Simulation summary

[LDA on r2SCAN+rVV10 geometries] slab model of the antipolar orthorhombic Pbca Hf₀.₅Zr₀.₅O₂ (001) surface (free-standing, 6 cation layers), indexed on a 10.0 × 5.2 × 5.1 Å cell, Hf and Zr in alternate planes, bare, doped with 2 Y for Hf and 1 O vacancy per 53 Å² cell, dopants in the outermost cation layer (remark: the same calculation in r2SCAN+rVV10 missed its lab check; includes a lasting rearrangement of the host; includes a rearrangement of a face with the dopants in the middle): E_seg(Y) relative to the slab's central layers (negative means segregation is preferred) = -0.690 eV per Y
[r2SCAN on r2SCAN+rVV10 geometries] a free-standing (101) film of 6 cation layers cut from anatase (I41/amd) TiO2, 2×1 cell, bare, doped with 1 Y for Ti and 1 interstitial H per 39 Å² cell, dopants in the outermost cation layer (remark: the same calculation in r2SCAN+rVV10 missed its lab check): E_seg(Y) relative to the slab's central layers (negative means segregation is preferred) = -0.712 eV per Y